DFT results

We ran HSE06 hybrid DFT on an O vacancy with added OH near the interface of SiO2 on Si(001) (model 2) (z = 0.8 Å into Si, with z = 0 at interface 1) (remark: one site in one model; shallow levels aren't counted; a lower structure may be missing) and found that its charge state stable for all Fermi levels in the Si band gap is 1 e.